Simulation summary

Calculations on Sn1 Ta1 Ti1(001) surface [No. 139] (7.3 Å thick film) with TASK yield an electron work function of 3.75 eV.

Calculations on a Ga_Ge center (next to 2 S and 4 Se) in a sheet of Ge2 S3 Se5 Sn2 (sublattice concentration 1/4) with PBEsol (remark: doubtful) yield an electron work function of 6.06 eV.

Calculations on the (100) surface of NiFe [P4/nmm] (6.1 Å film) with r2SCAN yield an electron work function of 4.15 eV.

Calculations on Nb1 Ti1(001) surface [No. 129] (12.8 Å thick film) with r2SCAN yield an electron work function of 3.34 eV.

Calculations on a (010) slab of Ga2 P1 Sb1 (film thickness ca. 7 Å, Miller–Bravais indices {11-20} in the hexagonal parent, In substitution at the outermost Ga positions) with MGGAC yield an electron work function of 4.37 eV.

Calculations on Al1 Hf4 N2 Zn1(11-20) surface [No. 187] (6.4 Å thick film) with PBEsol yield an electron work function of 3.26 eV.

Calculations on Cu5 Pd1 Y6(010) surface [No. 65] (21.8 Å thick film) with HSE06 yield an electron work function of 3.19 eV.

With optB88-vdW, we obtain for Mn1 Nb8(100) surface [No. 139] (4.8 Å thick film) an electron work function of 3.31 eV.

Calculations on the (100) surface of NbVB [I4/mmm] (9.9 Å film) with r2SCAN yield an electron work function of 3.97 eV.

With r2SCAN+D3(BJ)-ATM, we obtain for As1 Ru5 Ta2(100) surface [No. 55] (13.5 Å thick film) an electron work function of 4.22 eV.

Calculations on the (010) surface of Ni7Zn3 [C2/m] (3.6 Å film) with PBEsol yield an electron work function of 4.81 eV.

With r2SCAN+SOC, we obtain for Al1 Mo1 Ru1(110) surface [No. 107] (4.2 Å thick film) an electron work function of 4.69 eV.

With r2SCAN, we obtain for the (110) surface of TiV2Ir [Ama2] (7.8 Å film) an electron work function of 4.07 eV.

With r2SCAN+SOC, we obtain for Ag2 Ca2 Ge2 La1(11-20) surface [No. 166] (9.1 Å thick film) an electron work function of 3.12 eV.

Calculations on Al5 Fe1 Mn4(110) surface [No. 123] (7.9 Å thick film) with r2SCAN yield an electron work function of 4.73 eV.

Calculations on the (001) surface of LaNiGe2 [Pnma] (5.2 Å film) with r2SCAN+rVV10 yield an electron work function of 3.70 eV.